Simulation summary

r2SCAN+rVV10 run on K3Bi5Cu2S10 [Pnnm] finished: hole mass (along c) = 0.44 m_e
DFT-r2SCAN run on Na6WN4 [P63mc] finished: hole mass (in the ab plane) = 6.3 m_e, hole mass (along c) = 8.3 m_e
DFT-r2SCAN run on Ca2Pd3O8 [C2/m] finished: hole mass (at 18° from the normal to the ab plane) = 8.8 m_e, hole mass (at 18° from a) = 15 m_e, hole mass (along b) = 17 m_e
r2SCAN+rVV10 run on Sr4Se3S [P2/c] finished: hole mass (at 16° from a) = 0.86 m_e, hole mass (at 16° from the normal to the ab plane) = 0.88 m_e, hole mass (along b) = 0.89 m_e
DFT-r2SCAN run on Zn2SiO4 [Pnma] finished: hole mass (along b) = 2.0 m_e, hole mass (along c) = 2.8 m_e, hole mass (along a) = 3.9 m_e
r2SCAN+rVV10 run on C7H9BO3 [P21/c] finished: hole mass (along b) = 4.7 m_e
DFT-r2SCAN run on Zn2InO2(PO4) [C2/c] finished: hole mass (at 5° from a) = 1.7 m_e, hole mass (along b) = 2.2 m_e, hole mass (at 5° from the normal to the ab plane) = 13 m_e
r2SCAN+rVV10 run on Cs2Ti2S9 [R3] finished: hole mass (along c) = 0.58 m_e
DFT-r2SCAN run on Lu2W3O12 [Pbcn] finished: hole mass (along c) = 29 m_e
DFT-r2SCAN run on CaMg2Ti2O7 [Imm2] finished: hole mass (along c) = 1.0 m_e, hole mass (along a) = 1.4 m_e
r2SCAN+U+rVV10 run on VMoO5 [P1] finished: hole mass (at 4° from b) = 6.8 m_e, hole mass (at 19° from the normal to the bc plane) = 42 m_e
r2SCAN+U+rVV10 run on TiGe2F8 [C2/m] finished: hole mass (at 29° from the normal to the ab plane) = 1.5 m_e, hole mass (along b) = 1.8 m_e, hole mass (at 4° from [10−1]) = 5.0 m_e
r2SCAN+rVV10 run on Sn2SeS3 [P-1] finished: hole mass (at 19° from a) = 1.3 m_e, hole mass (at 13° from [1−10]) = 1.8 m_e, hole mass (at 4° from the normal to the ab plane) = 1.9 m_e
DFT-r2SCAN run on SrLaScO4 [I4mm] finished: hole mass (in the ab plane) = 2.9 m_e, hole mass (along c) = 1.3 m_e
DFT-r2SCAN run on β-Na2S2 [P63/mmc] finished: hole mass (in the ab plane) = 3.4 m_e, hole mass (along c) = 1.3 m_e
r2SCAN+U run on NiSn3F9 [Cc] finished: hole mass (at 6° from a) = 1.7 m_e, hole mass (along b) = 3.9 m_e, hole mass (at 6° from the normal to the ab plane) = 15 m_e
DFT-r2SCAN run on La2NHTe [I-4m2] finished: hole mass (in the ab plane) = 0.76 m_e, hole mass (along c) = 40 m_e
r2SCAN+U run on CeAc2NiO6 [C2/m] finished: hole mass (along b) = 0.81 m_e, hole mass (along c) = 1.1 m_e
DFT-r2SCAN run on Ca6Si2O [P21/c] finished: hole mass (along b) = 2.3 m_e, hole mass (at 11° from the normal to the ab plane) = 2.8 m_e, hole mass (at 11° from a) = 3.1 m_e
r2SCAN+U+rVV10 run on Mg3MnBr8 [R-3m] finished: hole mass (in the ab plane) = 1.4 m_e, hole mass (along c) = 2.0 m_e
DFT-r2SCAN run on EuTiSbO6 [P312] finished: hole mass (in the ab plane) = 5.9 m_e, hole mass (along c) = 3.8 m_e
r2SCAN+U run on Li4GaCr3O8 [P2/m] finished: hole mass (along a) = 3.6 m_e, hole mass (normal to the ab plane) = 20 m_e, hole mass (along b) = 32 m_e
DFT-r2SCAN run on Zn2SiS4 [I-42m] finished: hole mass (in the ab plane) = 1.2 m_e, hole mass (along c) = 0.70 m_e
DFT-r2SCAN run on double perovskite Ca2ScTaO6 finished: hole mass (at 11° from the normal to the ab plane) = 2.3 m_e, hole mass (at 11° from a) = 5.2 m_e, hole mass (along b) = 6.2 m_e
r2SCAN+rVV10 run on C26H36N2O4 [P-1] finished: hole mass (at 3° from a) = 2.8 m_e, hole mass (at 5° from the normal to the ac plane) = 26 m_e
DFT-r2SCAN run on BaMoTeO5F2 [P21/c] finished: hole mass (at 12° from c) = 1.4 m_e, hole mass (along b) = 2.0 m_e, hole mass (at 12° from the normal to the bc plane) = 6.7 m_e
r2SCAN+U run on VP2O6 [C2/c] finished: hole mass (at 3° from a) = 25 m_e
r2SCAN+U run on Na2LiMn(CO3)(PO4) [P21/m] finished: hole mass (at 9° from the normal to the ab plane) = 31 m_e, hole mass (along b) = 45 m_e
DFT-r2SCAN run on Na2InCrSe4 [P2/m] finished: hole mass (along b) = 0.30 m_e, hole mass (at 16° from a) = 7.2 m_e, hole mass (at 16° from the normal to the ab plane) = 13 m_e
r2SCAN+rVV10 run on K4CdBr6 [R-3c] finished: hole mass (in the ab plane) = 3.9 m_e, hole mass (along c) = 6.6 m_e
DFT-r2SCAN run on Sr4N2S [Cmcm] finished: hole mass (along a) = 0.64 m_e, hole mass (along b) = 2.4 m_e, hole mass (along c) = 4.0 m_e
r2SCAN+rVV10 run on KBaCuBr4 [P21/m] finished: hole mass (along b) = 1.1 m_e, hole mass (at 5° from the normal to the bc plane) = 21 m_e, hole mass (at 5° from c) = 36 m_e